First-principles data

Q: What does r2SCAN give for Nb4Rh4Sn3Sb (P-43m) (+0.5% biaxial strain parallel to (111)) (remark: without LO-TO splitting)?
A: The top optical phonon is 221 cm-1.

Task: estimate the PET-OMat-S (machine-learned potential) result for BaSrPdZn (R3m) (remark: without LO-TO splitting).
Answer: top optical phonon 161 cm-1